Calculated properties

| Crystal | Symmetry | Case | Functional | Remark | Calculated band gap [eV] |
|---|---|---|---|---|---|
| Rb2CaCl2I2 | I4/mmm | +2% biaxial strain in the (001) plane | HSE06 | - | 5.09 |
| CdHg3S3Te | Pmn21 | - | HISS | - | 1.09 |
| zirconium rhodium zinc germanide Zr3RhZn3Ge2 | P-62m | - | HSE06 | - | 0.00 |
| Sr-La-Zn-Ga compound SrLaZn2Ga2 | P-3m1 | - | PBEsol | - | 0.00 |
| Ca2AuGa3 | Cm | -2.4% uniaxial strain along [001], other dimensions held | HSE06 | - | 0.00 |
| SnTiS2Se2 | P3m1 | at 8 GPa | TPSSh | doubtful: the gap is so narrow that the bands may be crossed or inverted | 0.13 |
| HfZrZnIn | I4/mmm | at 15 GPa | r2SCAN | - | 0.00 |
| Rb4ClBr3 | Pm-3m | +2.4% uniaxial strain along [110], other dimensions held | r2SCAN | - | 4.93 |
| Au-In-Ag compound Au2In3Ag | R3m | - | HISS | - | 0.00 |
| nickel disilicide | Fm-3m | -2.25% biaxial strain in the (110) plane, other dimensions held | HISS | - | 0.00 |
| Lu2AsO2 | I4/mmm | - | r2SCAN | - | 0.00 |
| MgRuSn2O6 | C2/m | - | HSE06 | - | 0.00 |